First-principles data

## Ba2In4Ga3Sn (space group P-4m2)
DFT-r2SCAN results
number of electrons in occupied 4s states per Ga atom: 1.2
DOS-weighted average of E − EF over occupied Ga 4s states: -6.33 eV
number of electrons in occupied 4p states per Ga atom: 2.4
DOS-weighted average of E − EF over occupied Ga 4p states: -2.93 eV
number of electrons in occupied 5s states per Sn atom: 1.4
DOS-weighted average of E − EF over occupied Sn 5s states: -7.43 eV

## Cu2GaSeS2 (space group Cc)
DFT-r2SCAN results
number of electrons in occupied 3d states per Cu atom: 9.6
DOS-weighted average of E − EF over occupied Cu 3d states: -2.23 eV
number of electrons in occupied 4s states per Ga atom: 1.0
DOS-weighted average of E − EF over occupied Ga 4s states: -8.09 eV
number of electrons in occupied 4p states per Ga atom: 1.7
number of electrons in occupied 4p states per Se atom: 4.7

## orthorhombic cesium tin iodide CsSnI3 (space group Pnma, orthorhombic)
r²SCAN+rVV10 results
number of electrons in occupied 5p states per Cs atom: 6.0
barycentre of the filled part of the Cs 5p band referenced to the valence band edge Ev: -8.89 eV
number of electrons in occupied 5s states per Sn atom: 1.9
barycentre of the filled part of the Sn 5s band referenced to the valence band edge Ev: -6.42 eV
number of electrons in occupied 5p states per Sn atom: 1.7
number of electrons in occupied 5p states per I atom: 5.4

## monoclinic intermetallic Mg2In6Sn (space group C2/m, monoclinic)
DFT-r2SCAN results
number of electrons in occupied 5s states per In atom: 1.3
DOS-weighted average of E − EF over occupied In 5s states: -4.78 eV
number of electrons in occupied 5p states per In atom: 2.0
DOS-weighted average of E − EF over occupied In 5p states: -3.39 eV
number of electrons in occupied 5s states per Sn atom: 1.6
DOS-weighted average of E − EF over occupied Sn 5s states: -7.03 eV

## tetragonal intermetallic BaScZn2 (space group P4/mmm, tetragonal)
DFT-r2SCAN results
number of electrons in occupied 5p states per Ba atom: 6.0
DOS-weighted average of E − EF over occupied Ba 5p states: -14.09 eV
number of electrons in occupied 3d states per Sc atom: 2.2
DOS-weighted average of E − EF over occupied Sc 3d states: -1.37 eV
number of electrons in occupied 3d states per Zn atom: 10
DOS-weighted average of E − EF over occupied Zn 3d states: -7.17 eV

## Sr2ZnAl7 (space group P-4m2)
DFT-r2SCAN results
number of electrons in occupied 3d states per Zn atom: 10
DOS-weighted average of E − EF over occupied Zn 3d states: -7.56 eV
number of electrons in occupied 3p states per Al atom: 2.5
DOS-weighted average of E − EF over occupied Al 3p states: -2.96 eV

## Mn11Fe(PO4)12 (space group Pm)
r²SCAN+U results
number of electrons in occupied 3d states per Mn atom: 4.9
barycentre of the filled part of the Mn 3d band referenced to the valence band edge Ev: -3.45 eV
number of electrons in occupied 3d states per Fe atom: 5.6
barycentre of the filled part of the Fe 3d band referenced to the valence band edge Ev: -6.11 eV
number of electrons in occupied 3p states per P atom: 1.0
barycentre of the filled part of the P 3p band referenced to the valence band edge Ev: -5.67 eV

## CaSb10O10S6 (space group C2/c)
DFT-r2SCAN results
number of electrons in occupied 5s states per Sb atom: 1.6
barycentre of the filled part of the Sb 5s band referenced to the valence band edge Ev: -7.27 eV
number of electrons in occupied 5p states per Sb atom: 1.7
barycentre of the filled part of the Sb 5p band referenced to the valence band edge Ev: -3.75 eV
number of electrons in occupied 2p states per O atom: 5.0
barycentre of the filled part of the O 2p band referenced to the valence band edge Ev: -3.93 eV